Calculations on Si₀.₅Ge₀.₅ on (001) Si with Zn substitution for either Ge or Si at the interface (1.69×10¹⁴ cm⁻²) with r2SCAN meta-GGA (remark: the alloy is an ordered stand-in) yield an E(Si site, interior of Si) − E(main interface site) of 0.43 eV, an E(Si site, 6th atomic layer of Si) − E(main interface site) of 0.43 eV, an energy at the substitutional site in the third Si atomic layer relative to the main interface site of 0.37 eV, an energy on the substitutional site in the first atomic layer of Si relative to the main interface site of 0.22 eV, a relative energy when substituting for Si in the first Si₀.₅Ge₀.₅ atomic layer (main interface site = 0) of 0.14 eV and a site energy when replacing germanium in the second atomic layer of Si₀.₅Ge₀.₅, with the main interface site taken as zero of 0.10 eV.

With r2SCAN+rVV10, we obtain for the interface between gold(111) and gallium nitride (112̄0) (wurtzite structure) (remark: this method failed its lab check) an ideal work of separation of 1.40 J m-2, a work of adhesion (capped at twice the metal surface energy) of 1.40 J m-2 and a Young contact angle θY of 82 degrees.

Calculations on P4̄m2 InGaSb₂(100) [zincblende (110)] on a P4̄m2 Si₃Ge(112) [diamond structure (110)] substrate with r2SCAN+rVV10 with HSE06 band edges yield a barrier height for holes going from the film to the substrate of 0.15 eV and a barrier height for electrons going from the substrate to the film of -0.56 eV.

Calculations on the interface between thallium(0001) and silicon carbide (101̄0) (4H structure) with r2SCAN+rVV10 yield an interlayer distance at the interface of 1.98 angstrom.

With r2SCAN+rVV10 with HSE06 band edges, we obtain for P6₃/mmc tungsten disulfide (0001) on a P6₃mc indium nitride (112̄0) substrate a barrier height for holes going from the film to the substrate of 0.08 eV and a barrier height for electrons going from the substrate to the film of 0.89 eV.

With r2SCAN meta-GGA, we obtain for Sn in place of Si at the interface of NiSi(010) on Si(001) (1.69×10¹⁴ per cm²) (remark: an idealized interface; this method failed its lab check) an E(Si site, interior of Si) − E(main interface site) of 0.43 eV, a substitutional impurity energy in the seventh atomic plane of silicon, referenced to the principal interface site of 0.42 eV, an energy at the substitutional site in the third Si atomic layer relative to the main interface site of 0.32 eV, an energy for Si-site substitution in the second atomic layer of Si with respect to the main interfacial site of 0.25 eV, an energy on the substitutional site in the first atomic layer of Si relative to the main interface site of 0.00 eV and an energy for Si-site substitution in the NiSi interior with respect to the main interfacial site of 0.86 eV.

Calculations on the interface between chromium(110) and indium tantalate (1̄11) (wolframite structure) with r2SCAN+rVV10 with HSE06 band edges yield an n-type SBH of 1.41 eV.

With r2SCAN+rVV10 with HSE06 band edges, we obtain for the I4/mcm diiron boride (101)/I4/mmm Rb₂HgO₂(001) contact (remark: this method failed a lab check: a barrier's change between two metals on one substrate) an n-type SBH of 1.50 eV and a p-type SBH of 1.89 eV.

With r2SCAN+rVV10, we obtain for Fd3̄m YRh₂(110) on F4̄3m LuNiSb(110) a closest atomic contact across the interface of 2.31 angstrom and an interface dipole barrier of 0.30 eV.

With r2SCAN+rVV10 with HSE06 band edges, we obtain for I4̄2d copper aluminum ditelluride (110) on a F4̄3m zinc telluride (110) substrate a barrier height for holes going from the film to the substrate of 0.17 eV.

With r2SCAN meta-GGA, we obtain for HfAl3 on InGaP2(001) a specific interface energy γi of 0.72 J m-2.

With r2SCAN with HSE06 band edges, we obtain for chromium on aluminum arsenide (110) (remark: this method failed a lab check: a barrier's change between two contacts on one III–V crystal; this method failed a lab check: a barrier's change between two nitrides or other such compounds on Si or Ge) an n-type SBH of 0.34 eV and a p-type SBH of 1.65 eV.

Calculations on Fm3̄m platinum(100) on C2/m Ga₄GeO₈(201̄) with r2SCAN+rVV10 yield a closest atomic contact across the interface of 2.16 angstrom and an interface dipole barrier of 0.10 eV.

With r2SCAN+rVV10, we obtain for Cmcm aluminum titanate (010) on Amm2 barium titanate (010) an ideal work of separation of 1.33 J m-2, a closest atomic contact across the interface of 1.83 angstrom and an interface dipole barrier of 1.81 eV.

With r2SCAN with HSE06 band edges, we obtain for Ni₃Sb on boron phosphide (001) (remark: this method failed its lab check) an n-type SBH of 1.39 eV and a p-type SBH of 0.56 eV.

With a dielectric-dependent hybrid with spin–orbit coupling, we obtain for Sr₀.₅Ca₀.₅Zr₀.₅Sn₀.₅O₃/potassium niobate (substrate: Ba₀.₅Ca₀.₅SnO₃(001)) a barrier height for holes going from the first layer to the second layer of -0.808 eV, a calculated bandgap of the first layer of 6.589 eV and a calculated bandgap of the second layer of 2.803 eV.

Calculations on P4/mmm TaRu(101) on P6̄m2 tungsten mononitride (0001) with r2SCAN+rVV10 yield an ideal work of separation of 6.16 J m-2, a closest atomic contact across the interface of 2.41 angstrom and a Φ(film) − Φ(substrate) of -0.62 eV.

Calculations on R3m germanium telluride (112̄0) on R3̄m copper indium oxide (011̄2) with r2SCAN+rVV10 yield an ideal work of separation of 0.79 J m-2, a closest atomic contact across the interface of 2.02 angstrom and an interface dipole barrier of 0.39 eV.

Calculations on the interface between rhenium(0001) and Ta-terminated ditantalum nitride (101̄1) (ε-Fe2N structure) with r2SCAN+rVV10 yield an ideal work of separation of 5.14 J m-2, a work of adhesion (capped at twice the metal surface energy) of 5.14 J m-2, a Young contact angle θY of 53 degrees and an interlayer distance at the interface of 1.74 angstrom.

Calculations on Cmc2₁ strontium pyroniobate (010) on a F4̄3m niobium iron antimonide (100) substrate with r2SCAN+rVV10 with HSE06 band edges yield a barrier height for holes going from the film to the substrate of -3.04 eV and a barrier height for electrons going from the substrate to the film of -0.25 eV.

Calculations on Im3̄m molybdenum(110) on C2/c beryllium diphosphide (111̄) with r2SCAN+rVV10 yield a closest atomic contact across the interface of 2.41 angstrom and an interface dipole barrier of -0.04 eV.

Calculations on lanthanum scandate/CaHf₀.₅Zr₀.₅O₃ (substrate: LaScO₃(001)) with a dielectric-dependent hybrid with spin–orbit coupling (remark: this method failed a lab check: barrier for electrons) yield a barrier height for electrons going from the first layer to the second layer of -0.349 eV.

Calculations on GaSb₀.₆₂₅As₀.₃₇₅/In₀.₄₃₇₅Al₀.₀₆₂₅Ga₀.₅As (substrate: In₀.₅₆₂₅Ga₀.₄₃₇₅As(001)) with HSE06 with spin–orbit coupling yield a barrier height for electrons going from the first layer to the second layer of -0.411 eV, a barrier height for holes going from the first layer to the second layer of 0.501 eV, a calculated bandgap of the first layer of 0.639 eV and a calculated bandgap of the second layer of 0.729 eV.

With r2SCAN+rVV10, we obtain for Pm3̄m HoRh(111) on P4/nmm BaHfN₂(001) a closest atomic contact across the interface of 2.05 angstrom and an interface dipole barrier of 3.00 eV.

Calculations on monolayer SnSe on Rh(111) with r2SCAN+rVV10 yield an unrelaxed work of separation W_sep of 1.830 J m-2, an equilibrium interlayer distance deq of 2.317 angstrom, a WF of the contact of 5.225 eV and a vacuum level with the sheet relative to that without it of -1.221 eV.

Calculations on Cc dicopper tin trisulfide (010) on a R3̄c lanthanum aluminate (101̄4) substrate with r2SCAN+rVV10 with HSE06 band edges yield a barrier height for holes going from the film to the substrate of 2.96 eV and a barrier height for electrons going from the substrate to the film of -1.68 eV.

With r2SCAN with HSE06 band edges, we obtain for ScPd on GaN(000-1) (remark: this method failed its lab check) an n-type SBH of 0.96 eV and a p-type SBH of 2.19 eV.

With r2SCAN+rVV10 with HSE06 band edges, we obtain for F4̄3m aluminum phosphide (110) on an I4mm BST50(100) [perovskite (110)] substrate a barrier height for holes going from the film to the substrate of 2.81 eV and a barrier height for electrons going from the substrate to the film of 1.77 eV.

With r2SCAN+rVV10, we obtain for the interface between vanadium(110) and tantalum pentoxide (110) (B-type pentoxide structure) an interlayer distance at the interface of 1.09 angstrom.

With r2SCAN with hybrid band edges, we obtain for the a-B₀.₆Dy₀.₄O₀.₉₁N₀.₃₉/4H-SiC heterojunction (remark: a learned potential made the glass; this method failed a lab check: barrier for electrons; 4f levels left out) a barrier height for electrons going from the semiconductor to the insulator of 1.079 eV.

Calculations on zinc sulfide/GaP₀.₇₅As₀.₂₅ (substrate: Hg₀.₀₆₂₅Zn₀.₉₃₇₅S(110)) with HSE06 with spin–orbit coupling yield a barrier height for holes going from the first layer to the second layer of -1.340 eV, a calculated bandgap of the first layer of 3.319 eV and a calculated bandgap of the second layer of 1.829 eV.

With r2SCAN+rVV10, we obtain for the interface between rhenium(0001) and aluminum nitride (101̄0) (wurtzite structure) an interlayer distance at the interface of 2.19 angstrom.